{"compound": "Ba2 Cu1 O6 Os1", "space_group": "I4/m, tetragonal", "system": "-4.5% biaxial strain in the (001) plane", "method": "SevenNet-l3i5 (machine-learned potential)", "remark": "doubtful", "energy relative to the unstrained cell [meV/atom]": 7.216, "mean in-plane stress, positive in tension [GPa]": -1.725}
{"compound": "C6H12O6Re2S2", "space_group": "P-1", "system": "at 8 GPa", "method": "DFT-r2SCAN", "calculated smallest direct gap [eV]": 1.514}
{"compound": "Al6 N5 P1", "space_group": "R3, rhombohedral", "method": "WC", "calculated band gap [eV]": 2.55}
{"compound": "As4 Hg1 In4 Te1", "space_group": "R3m, rhombohedral", "method": "MACE-MPA-0 (machine-learned potential)", "volume [Å³/atom]": 31.1}
{"compound": "Mn1 O6 Ra1 Se1", "space_group": "P312, trigonal", "system": "at 6 GPa", "method": "HSEsol", "magnetic moment [μB/atom]": 0.33}
{"compound": "CrMoO6", "space_group": "P4/mmm", "system": "at 5 GPa", "method": "DFT-r2SCAN", "density of states within about 0.2 eV of the Fermi level [states/eV per atom]": 0.436}
{"compound": "C₈H₆O₄S₂W", "space_group": "P1̄, triclinic", "system": "at 3 GPa", "method": "optB86b-vdW", "hole mass (harmonic mean over directions) [m_e]": 3.477}
{"compound": "BeHg6Te7", "space_group": "R3", "method": "DFT-r2SCAN", "lowest optical phonon at the zone centre (negative if imaginary) [cm⁻¹]": 23.91}
{"compound": "Mo1 S1 Se3 W1", "space_group": "Pm, monoclinic", "system": "+0.8% uniaxial strain along [010]", "method": "GFN1-xTB (tight binding)", "remark": "doubtful: it relaxed to a cell whose proportions differ from the given one's by over 8%", "hole mass (harmonic mean over directions) [m_e]": 1.056, "energy relative to the unstrained cell [meV/atom]": 0.571, "uniaxial stress, positive in tension [GPa]": 1.204}
{"compound": "Cs1 I3 Pb1", "space_group": "Cmcm, orthorhombic", "system": "+1.6% biaxial strain in the (001) plane", "method": "B3LYP", "calculated band gap [eV]": 3.46}
{"compound": "Al5 Ir1 Ta2", "space_group": "C2/m, monoclinic", "method": "HSE03", "calculated band gap [eV]": 0.00}
{"compound": "wurtz-stannite Cu₂ZnGeSe₄", "system": "+0.8% biaxial strain in the (100) plane", "method": "vdW-DF2", "remark": "doubtful: the gap is so narrow that the bands may be crossed or inverted", "calculated band gap [eV]": 0.07, "observed": "unstrained Cu2ZnGeSe4 (tetragonal): band gap 1.63 eV"}
{"compound": "Al2SeS", "space_group": "P21/m", "method": "rev-vdW-DF2", "volume [Å³/atom]": 23.6}
{"compound": "Cs2 F6 Li1 N1", "space_group": "Fm3̄m, cubic", "system": "at 6 GPa", "method": "DFT-r2SCAN", "volume [Å³/atom]": 13.6}
{"compound": "Cu1 Ga4 Ru3", "space_group": "R3̄m, rhombohedral", "system": "at 4 GPa", "method": "DFT-r2SCAN", "change in volume [%]": -1.912}
{"compound": "Ag2 Al6 Mo1 Ni1", "space_group": "Amm2, orthorhombic", "system": "at 6 GPa", "method": "DFT-PBEsol", "volume [Å³/atom]": 14.2}